Simulation summary

tetragonal AgCuAl2Te4 (space group No. 121) by PBE0 => calculated bandgap 2.1 eV
tetragonal LiSrAs (space group No. 129) by GGA-PBEsol => polycrystalline shear modulus in the Voigt-Reuss-Hill approximation 30.37 GPa, E_VRH 73.58 GPa, C11 92.29 GPa, C12 16.47 GPa, C13 28.61 GPa
tetragonal Nb3B2 (space group No. 127) by r2SCAN+D3(BJ)+SOC => near-Fermi-level density of states (DOS, window half-width ≈ 0.2 eV) 0.266 states/eV per atom
monoclinic Sr2Bi2S5 (space group No. 12) by HSE => calculated bandgap 2.1 eV
monoclinic BaAgBr3 (space group No. 12) by GGA-PBEsol => transverse wave speed cT in a polycrystalline solid 1.305 km s⁻¹, Debye temperature from elastic constants 136.8 K
rhombohedral CSi9 (space group No. 160) by HSEsol => volume per atom 18 Å³ per atom
tetragonal Nb5Fe (space group No. 123), +1.6% biaxial strain in the (001) plane by MACE-MPA-0 (machine-learned potential) => strain-induced change in total energy 7.528 meV atom⁻¹, mean in-plane stress (negative in compression) 4.313 GPa
tetragonal GeSi2 (space group No. 141), at 1 GPa by r²SCAN => calculated bandgap 0.6 eV
orthorhombic Ge2SiC (space group No. 25) by sX-LDA => calculated bandgap 0.0 eV
Mn2CdHgS3Se (space group Pm), on the lattice of Zn2CdHgS3Se by GGA-PBEsol => largest local magnetic moment (spin contribution) 4.153 Bohr magnetons
orthorhombic Hf3ZrCN3 (space group No. 25) by r²SCAN (remark: doubtful: the k-mesh, or the interpolation on it, may be too coarse) => near-Fermi-level density of states (DOS, window half-width ≈ 0.2 eV) 0.282 states/eV per atom
cubic V4SiS8 (space group No. 216) by PBEsol+DMFT => largest persistent d-electron local moment in the paramagnet 0.618 Bohr magnetons, instantaneous d-shell moment (maximum over sites) 1.879 Bohr magnetons, ratio of the quasiparticle effective mass to the band mass 1.755
monoclinic Hf2CuPdAl2 (space group No. 12) by GGA-PBEsol => volume per atom 16 Å³ per atom
tetragonal SrAgGaN (space group No. 129), on the lattice of SrCuGaN by HSE => calculated bandgap 0.0 eV
monoclinic InAl3As2Sb2 (space group No. 8) by LDA => calculated bandgap 0.6 eV
orthorhombic RbPbI3 (space group No. 62) by MACE-MPA-0 (machine-learned potential) => heat of formation -1.2 eV per atom